Calculated properties

According to PBEsol on HSE06 geometries, a complex of Mg replacing Hf and Cu at an interstitial site (Mg_Hf–Cu_i) in monoclinic hafnium(IV) oxide (P21/c, no. 14) (charge +2, spin 1/2, about C1 symmetry, nucleus: Cu with 4 O at 1.81 to 1.84 Å, 1 Mg at 2.49 Å and 1 Hf at 2.65 Å, part of the defect, 3.57 Å from the atom with the most spin) has a spin density integrated over the atom's Voronoi cell of 0.012 electrons.